We ran PET-MAD-S 1.6+D3(BJ) (machine-learned potential) on ZnAl2Se4 in I-42m (-1% biaxial strain in the (110) plane) and found that its E_strain is 1.601 meV atom⁻¹ and its half-trace of the in-plane stress tensor (compression negative) is -1.141 GPa. We ran GGA-PBEsol on GaAl2PAs2 in Immm and found that its elastic-constant Debye temperature T_D is 351.9 K. We ran rVV10 on monoclinic AsP₃Se₂Te₄ in Cm and found that its highest Gamma-point phonon wavenumber of the calculated cell is 281.4 cm⁻¹. When WPt3S8 in P-3m1 is calculated with GFN1-xTB (tight binding) (remark: doubtful: it relaxed to a cell whose proportions differ from the given one's by over 8%; without LO-TO splitting), the maximum zone-center phonon frequency (no LO-TO splitting) is 327 cm⁻¹. When Y2NiAg in Amm2 (+6.75% shear strain between [001] and [100]) is calculated with HSE06, the density of electronic states g(E) within roughly 0.2 eV on either side of the Fermi level is 0.526 states/eV per atom, the mean magnitude of the group velocity on the Fermi surface is 4.778 10⁵ m/s, the E_strain is 8.240 meV atom⁻¹ and the τ_shear is 1.707 GPa. When rhombohedral BCl₂CsO₃Zn₂ in R32 ((0001) in-plane biaxial strain of -0.5%) is calculated with HSE06 (remark: without LO-TO splitting), the maximum zone-center phonon frequency (no LO-TO splitting) is 1280 cm⁻¹. When trigonal GeSi₆Sn₅ in P3m1 is calculated with GGA-PBEsol, the computed band-gap energy is 0.00 eV. When tetragonal indium aluminum nitride In₂Al₃N₅ in I4̄m2 is calculated with LDA, the cell volume per atom is 12.0 A^3/atom. We ran HISS+SOC on tetragonal Ba₂BiNSr in P4/mmm and found that its computed band-gap energy is 0.18 eV. We ran vdW-DF3-opt1 on tetragonal tantalum telluride TaTe₄ in P4/mcc (+1.6% [001] uniaxial strain) (remark: without LO-TO splitting) and found that its maximum zone-center phonon frequency (no LO-TO splitting) is 177 cm⁻¹. We ran r²SCAN on tetragonal barium tungsten oxide BaWO₄ in I4₁/amd and found that its cell volume per atom is 19.3 A^3/atom. When RbSnH in P21/m is calculated with rev-vdW-DF2, the computed min. direct gap is 0.507 eV.